Calculated properties

Within r²SCAN+rVV10, orthorhombic W₂CoB₂ (Immm) is found to have a magnetic moment of 0.00 μB/atom.
Within DFT-PBEsol, pyrochlore La₂Ir₂O₇ is found to have a magnetic moment of 0.00 μB/atom.
Within r²SCAN+U, CoSb2O4 (P42/mbc) is found to have a magnetic moment of 0.00 μB/atom.
Within DFT (r2SCAN), tetragonal RuIr₄ (I4/m) is found to have a magnetic moment of 0.00 μB/atom.